DFT results

| formula | symmetry | case | method | remark | defect formation enthalpy ΔH_f [eV] |
|---|---|---|---|---|---|
| CuPt-ordered Ga2PAs | R3m | neutral As interstitial, 28-atom cell, from the pure elements | DFT (PBEsol) | doubtful: it includes the strain energy of another functional's geometry | 3.05 |